Formula, System, Theory, Remark, Result
a-InGaZnO4, "Ga atom (bonded to 4 O; 2.50 Å from the defect) at interstitial H (charge -1; as a hydroxyl; nearest metals Ga at 2.5 Å, In at 2.7 Å, In at 2.9 Å, In at 2.9 Å and Zn at 3.0 Å)", r2SCAN meta-GGA, "not checked against measurements; a learned potential made the glass; it may ionize in a larger cell; metals trap two of the electrons, and in HSE06 such forms are almost never as stable as charge +1; includes a lasting rearrangement of the glass; without the cell's charged background, about 0.2 eV higher per unit of positive charge; with the core hole its sign may differ", initial-state Ga 1s binding-energy shift (relative to its element's mean in the defect-free film) 0.42 eV; initial-state Ga 1s binding-energy shift (relative to the same atom without the defect) 0.27 eV
antipolar orthorhombic (Pbca) ZrO2 with Si on 6.25% of the cation sites and uncompensated vacancies on 1.56% of the O sites, "stress-free, one quasi-random Zr30Si2O63 cell", r2SCAN+rVV10, -, volume per cation site 33.47 Å³